formula	space group	functional	result
Y₂₀Ge₁₂C	P2/m	DFT-r2SCAN	Bader volume averaged over Y sites 18.0 Å³; Bader volume averaged over Ge sites 34.9 Å³; Bader volume averaged over C sites 22.4 Å³
Y₂NiZn	Amm2	DFT-r2SCAN	Bader volume averaged over Y sites 17.9 Å³; Bader volume averaged over Ni sites 25.9 Å³; Bader volume averaged over Zn sites 25.2 Å³
GdMo₂Al₄	I4/mmm	DFT-r2SCAN	Bader volume averaged over Gd sites 17.5 Å³; Bader volume averaged over Mo sites 21.5 Å³; Bader volume averaged over Al sites 15.2 Å³
V₂Rh₃Pt₃	P-6m2	DFT-r2SCAN	Bader volume averaged over V sites 9.0 Å³; Bader volume averaged over Rh sites 14.8 Å³; Bader volume averaged over Pt sites 16.6 Å³